Simulation summary

Q: What does PET-MAD-S 1.6+D3(BJ) (machine-learned potential) give for As4P3Br3 in No. 8?
A: The bulk modulus B_0 is 20 GPa.

Q: What does MACE-MPA-0 (machine-learned potential) give for Al2InNP2 in No. 6?
A: The bulk modulus B_0 is 92 GPa.

Task: estimate the PET-OMat-S (machine-learned potential) result for Sn3SiGe4 in P-43m.
Answer: bulk modulus B_0 50 GPa

Task: estimate the PET-OMat-S (machine-learned potential) result for In7P5As2 in R3m.
Answer: bulk modulus B_0 55 GPa

Task: estimate the MACE-MPA-0 (machine-learned potential) result for W3Ge2Si4 in No. 12.
Answer: bulk modulus B_0 259 GPa

Q: What does GGA-PBEsol give for Ge3Sn2SiN8 in No. 5?
A: The bulk modulus B_0 is 158 GPa.

Task: estimate the MACE-MPA-0 (machine-learned potential) result for NaLaO2 in No. 141.
Answer: bulk modulus B_0 86 GPa

Q: What does Stillinger-Weber (force field) give for Cd2HgSe2S in No. 156?
A: The bulk modulus B_0 is 55 GPa.

Task: estimate the PBE+D3(BJ) result for Bi2Sb4Te9 in No. 164.
Answer: bulk modulus B_0 39 GPa

Task: estimate the MACE-MPA-0 (machine-learned potential) result for Zr4TiN5 in R-3m.
Answer: bulk modulus B_0 254 GPa

Q: What does PET-OMat-S (machine-learned potential) give for Fe4Co6Mn5Ni in Fmmm?
A: The bulk modulus B_0 is 136 GPa.

Q: What does MEAM (force field) give for FeCoNi2 in No. 25?
A: The bulk modulus B_0 is 197 GPa.

Task: estimate the GGA-PBEsol result for MgCd3O4 in No. 221.
Answer: bulk modulus B_0 148 GPa

Task: estimate the PET-OMat-S (machine-learned potential) result for ZnAl3C3 in No. 160.
Answer: bulk modulus B_0 147 GPa

Q: What does GFN1-xTB (tight binding) give for In4AsP2N in No. 111?
A: The bulk modulus B_0 is 64 GPa.

Q: What does MACE-MPA-0 (machine-learned potential) give for HfZr2N3 in I4/mmm?
A: The bulk modulus B_0 is 258 GPa.

Task: estimate the PET-MAD-S 1.6 (machine-learned potential) result for BaSiGe in No. 109.
Answer: bulk modulus B_0 42 GPa

Task: estimate the GGA-PBEsol result for Mn2Nb2O7 in No. 12 (remark: not the ground state).
Answer: bulk modulus B_0 105 GPa

Q: What does GGA-PBEsol give for Sc4Pd3PtSb4 in No. 215?
A: The bulk modulus B_0 is 114 GPa.

Task: estimate the GGA-PBEsol result for Zr3CN2 in No. 182.
Answer: bulk modulus B_0 252 GPa

Task: estimate the r²SCAN result for LiAgTa2O6 in No. 155.
Answer: bulk modulus B_0 164 GPa

Task: estimate the PET-OMat-S (machine-learned potential) result for CoPd3Ni2 in No. 12.
Answer: bulk modulus B_0 168 GPa

Q: What does PET-MAD-S 1.6 (machine-learned potential) give for LaSeBr in Pnma?
A: The bulk modulus B_0 is 44 GPa.

Task: estimate the PET-OMat-S (machine-learned potential) result for CoAuInBi in No. 31 (remark: doubtful: it relaxed to a cell whose proportions differ from the given one's by over 8%).
Answer: bulk modulus B_0 74 GPa

Task: estimate the SevenNet-0+D3(BJ) (machine-learned potential) result for SnPbAl4O8 in No. 6.
Answer: bulk modulus B_0 62 GPa

Q: What does SevenNet-l3i5 (machine-learned potential) give for SnSi5C6 in No. 157?
A: The bulk modulus B_0 is 198 GPa.

Q: What does MACE-MPA-0+D3(BJ) (machine-learned potential) give for Li4PCl in No. 166?
A: The bulk modulus B_0 is 27 GPa.

Q: What does PET-OMAD-S (machine-learned potential) give for Zn8SeS3Te4 in No. 119?
A: The bulk modulus B_0 is 58 GPa.

Task: estimate the r²SCAN result for InGa2B3N3P3 in No. 157.
Answer: bulk modulus B_0 160 GPa

Q: What does PET-MAD-S 1.6 (machine-learned potential) give for Ta2MoSi6 in C222?
A: The bulk modulus B_0 is 180 GPa.

Task: estimate the GGA-PBEsol result for Al3GaP4 in No. 6.
Answer: bulk modulus B_0 86 GPa

Q: What does PET-OMat-S (machine-learned potential) give for Sc3In3Ga2BAl3N12 in P3?
A: The bulk modulus B_0 is 153 GPa.